| Crystal | Space group | System | Functional | Remark | Result | experimental value |
|---|---|---|---|---|---|---|
| CrV2NbN4 (chromium vanadium niobium nitride) | I-4m2 | - | RPA@PBEsol | doubtful: it includes the strain energy of another functional's geometry | formation enthalpy -0.85 eV atom⁻¹ | - |
| Ba4In4AsP3 | Pm | - | PBEsol | - | density of states within about 0.4 eV of the Fermi energy 0.221 states/eV per atom | - |
| SiN2 | Pa-3 | +2.4% uniaxial deformation along [001] | r2SCAN+rVV10 | - | hole effective mass mh* harmonically averaged over directions 0.699 m0 | - |
| Ca2SiTe4 | P2_1/m | - | TM | - | hole effective mass mh* harmonically averaged over directions 0.417 m0 | - |
| Cu2MoSe4 (copper molybdenum selenide) | Aem2 | - | r2SCAN+rVV10 | - | density of states within about 0.4 eV of the Fermi energy 0.490 states/eV per atom; relative energy vs. I-42m ordering 228.5 meV/atom | - |
| intermetallic Ir4CuAuZn6 | C2/m | C2/m site ordering | r2SCAN+SOC | - | calculated bandgap energy 0.00 eV | - |
| intermetallic CoCu5 | Cmmm | external pressure of 5 GPa | PBEsol+SOC | - | total magnetic moment per atom 0.19 μB per atom | - |
| Mg4SSe3 | Pmn2_1 | - | PET-OMat-S (machine-learned potential) | - | volume 25.9 Å³/atom | - |
| Sr2SO | Pmma | - | r2SCAN | - | calculated minimum vertical band gap 1.768 eV | - |
| HfZrMo4O16 (hafnium zirconium molybdenum oxide) | C2 | +1% (001) biaxial strain | HSE06 | - | calculated minimum vertical band gap 4.416 eV; median of the energy distribution of optical transitions 8.282 eV | - |
| RbBeP (rubidium beryllium phosphide) | P6_3/mmc | - | DD-RSH-CAM | - | calculated bandgap energy 1.79 eV | - |
| intermetallic RhPt5Ag4 | P4/mmm | - | r2SCAN | - | density of states within about 0.2 eV of the Fermi energy 0.808 states/eV per atom | - |
| Ti4S6TeSe | P1 | fixed Mo4S6TeSe cell | rev-vdW-DF2 | - | density of states within about 0.4 eV of the Fermi energy 0.569 states/eV per atom | - |
| C14H16Ag2N6O8 | P-1 | external pressure of 2 GPa | GW (G0W0@r2SCAN) | - | calculated minimum vertical band gap 5.017 eV | - |
| Zn2GaAl | Pmma | - | PBEsol | - | density of states within about 0.2 eV of the Fermi energy 0.297 states/eV per atom | - |
| Mn2Fe2Pd3 | Imm2 | +2.25% shear strain between [100] and [010] | PBEsol | doubtful | total magnetic moment per atom 0.13 μB per atom | - |
| Mg2Zn3Se3Te2 | Cm | - | HSE06 | - | formation enthalpy -0.94 eV atom⁻¹ | - |
| gallium orthophosphate (GaPO4) | P6_222 | - | HSE06 | doubtful | hole effective mass mh* harmonically averaged over directions 3.258 m0 | - |
| intermetallic Co2NiAl2 | R3m | - | PBEsol | - | polycrystalline shear wave velocity 3.414 km s⁻¹; Debye temperature ΘD from the average sound velocity 505.8 K | - |
| V6ON5 | I4/mmm | - | HSE06 | - | density of states within about 0.4 eV of the Fermi energy 0.450 states/eV per atom | - |
| Ag2PdO2 (silver palladium oxide) | Immm | +2% (010) biaxial strain | PBEsol | - | strain energy 3.898 meV/atom; mean in-plane stress (negative in compression) 2.436 GPa | - |
| Pt4S3Se3Te2 | Cm | +3.6% shear, axes [100] and [010] | r2SCAN+D3(BJ) | - | average nearest-neighbour interatomic distance 2.488 Å; minimum first-shell distance around Te 2.638 Å; distance from Te to its farthest first-shell neighbor 2.666 Å | - |
| holmium monoselenide (HoSe) | I4/mmm | +2% uniaxial deformation along [100] | PBEsol+SOC | - | density of states within about 0.4 eV of the Fermi energy 2.392 states/eV per atom; largest on-site spin moment 3.261 μB; magnitude of the largest atomic orbital magnetic moment 3.925 μB | - |
| CsPH | P1 | - | BEEF-vdW | - | electron effective mass 0.56 m0 | - |
| HgPbS (mercury lead sulfide) | P3m1 | fixed HgGeS cell | v2-sregTM | - | reflectance (589 nm) 39.63 %; real refractive index (589 nm) 3.839; imaginary refractive index (589 nm) 1.422; real refractive index (193 nm) 1.536; imaginary refractive index (193 nm) 1.907 | - |
| Cs3NaTe4 (cesium sodium telluride) | Immm | +1.6% uniaxial deformation along [001], cell otherwise fixed | PET-OMAD-S (machine-learned potential) | - | strain energy 1.118 meV/atom; axial stress under uniaxial loading (tensile positive) 0.473 GPa | - |
| wolframite-type GaTaO4 | P2/c | +2% biaxial strain in the (010) plane, other dimensions held | r2SCAN | doubtful: two programs disagree under PBEsol | strain energy 13.44 meV/atom | - |
| Ba3Y4O9 | R3 | +2% biaxial strain in the (10-10) plane | PBEsol | - | electron effective mass 0.51 m0 | - |
| CsPdO6Cl | P312 | - | r2SCAN | doubtful | hole effective mass mh* harmonically averaged over directions 4.017 m0 | - |
| intermetallic Sc4AgGa2In | R-3m | - | r2SCAN | - | a-axis lattice constant 4.832 Å; c 23.81 Å; crystallographic density Dx 5.607 g cm⁻³; average nearest-neighbour interatomic distance 2.902 Å; minimum first-shell distance around Sc 2.876 Å; distance from Sc to its farthest first-shell neighbor 3.503 Å | - |
| weberite-type La3NbO7 | Pnma | -1.2% (100) biaxial strain | HISS | - | calculated bandgap energy 5.12 eV | unstrained La3NbO7 (phase not stated): band gap = 3.9 eV (powder) |
| Ti2P2O9 | P2_1/c | -0.8% uniaxial deformation along [010] | r2SCAN | doubtful | hole effective mass mh* harmonically averaged over directions 5.298 m0 | - |